Computed values

With GGA-PBEsol, we obtain for anti-CdCl2-type Y2C a net moment of 0.1 μB/atom.